Calculated properties

[r2SCAN] La-Y-Sc compound LaY4Sc in #12: product of resistivity and electron mean free path along the least favourable axis = 56.0 ×10⁻¹⁶ Ω m²
[r2SCAN] La2Pt3Ge (lanthanum platinum germanide) in #25: lanthanum 5d density of states at the Fermi energy per eV per lanthanum atom = 0.50, lanthanum 4f density of states at the Fermi energy per eV per lanthanum atom = 0.077, platinum 5d density of states at the Fermi energy per eV per platinum atom = 0.22, germanium 4s density of states at the Fermi energy per eV per germanium atom = 0.031, germanium 4p density of states at the Fermi energy per eV per germanium atom = 0.60